Computed values

Within DFT-PBEsol, the (010) surface of Ga5P2As3 (Cm) (5.9 Å film) is found to have a surface energy of 0.80 J/m2. Within DFT (LDA), ordered Sc0.5Al0.5N (11-20) (P-6m2) (7.0 Å slab) is found to have a surface energy of 1.64 J/m2. Within DFT-PBE, the (100) surface of CdZn2S3 (I-4m2) (7.9 Å film) is found to have a surface energy of 0.38 J/m2. Within DFT-PBE, FeNiB2 (100) (I-4m2) (4.4 Å slab) is found to have a surface energy of 2.82 J/m2.